When CuCrOS (space group Pm) is calculated with PBEsol, the calculated band gap E_g is 0.51 eV.
We ran MACE-MPA-0+D3(BJ) (machine-learned potential) on WZ GaAs (uniaxial strain ε = -0.75% along [0001]) and found that its wavenumber of the lowest-lying optical phonon at the Brillouin zone centre (negative if imaginary) is 67.91 cm⁻¹.
We ran r2SCAN on a free-standing 2D crystal of VZrSe4 and found that its D(E) averaged from about 0.2 eV below to about 0.2 eV above E_F is 0.301 states/eV per atom, its spin polarisation in the vicinity of the Fermi level is 69.84 % and its largest local magnetic moment (spin contribution) is 1.444 μB.
When a sheet of Zr2SnPtSe8 is calculated with HSE06@PBE (remark: doubtful: the k-points may have missed a band edge, or a crossing of bands), the calculated band gap E_g is 0.93 eV.